Calculated properties

| Crystal | Symmetry | Case | Functional | Remark | Result |
|---|---|---|---|---|---|
| CaAgRhH6 | F-43m | Mn substituting for Rh, 1 in 4 | B1WC | doubtful | calculated largest energy gap near the Fermi level 2.076 eV |
| Zn2Hg3Se2Te3 | Cm, no. 8 | Hg_Zn[0] center (next to 2 Se and 2 Te), 30-atom simulation cell | HSE06 | - | calculated largest energy gap near the Fermi level 0.355 eV; calculated E_LUMO − E_HOMO 0.355 eV |
| Li5CuO4 | C2/m | - | PBEsol | - | calculated largest energy gap near the Fermi level 2.009 eV; calculated E_LUMO − E_HOMO 1.017 eV |
| TlBaO6I | P312, no. 149 | - | PBEsol | - | calculated largest energy gap near the Fermi level 1.725 eV; calculated E_LUMO − E_HOMO 1.725 eV |